Simulation summary

ordered Ta0.4Nb0.6N (space group P-6m2) / DFT (r2SCAN) (remark: without LO-TO splitting) / highest phonon wavenumber at q = 0 (without LO–TO splitting) 628 cm^-1
PdPtS4, atomically thin sheet, biaxially strained in plane by +3% / PBE0@PBE / E_vac − E_CBM 4.87 eV
ScMnNi4In2 (space group R-3m) / MACE-MPA-0 (machine-learned potential) (remark: without LO-TO splitting) / highest phonon wavenumber at q = 0 (without LO–TO splitting) 215 cm^-1
Co2KZn9 (space group P6/mmm), pressure: 6 GPa / MACE-MPA-0 (machine-learned potential) / average volume per atom 15.0 A^3/atom
CdCu2 (space group P63/mmc), +2% [11-20] uniaxial strain / DFT-PBEsol / average volume per atom 14.2 A^3/atom
SnGe4Si (space group P3m1) / DFT-PBEsol / theoretical bandgap energy 0.00 eV
Ni (space group Fm-3m) / DFT-PBE / average DOS within approximately ±0.2 eV of the Fermi level 1.695 states/eV per atom / average Fermi velocity 2.758 10⁵ m/s / spin polarisation near the Fermi level -79.49 % / Hill shear modulus 93.83 GPa / E_VRH 243.0 GPa / elastic tensor component C11 274.3 GPa [measured: shear modulus 76 GPa (electroformed), Young's modulus 199.5 GPa (293 K, unmagnetised, soft), C11 250.8 GPa (single crystal, 298 K)]
GeIn2O7Si (space group Cm), +1.5% [100]/[010] shear strain / HSE06@PBE / theoretical bandgap energy 4.24 eV